## H3PO4-mediated Si–N bond cleavage in the SiF3-NHSiH3 cluster model of SiN_x in water, associative attack at 1 molar etchant, with 3 more water molecules included explicitly
ωB97M-V/SMD//B3LYP-D4 results
remark: this method missed its lab check
electronic energy of the first intermediate relative to the separated reactants (adduct): -51.6 kJ/mol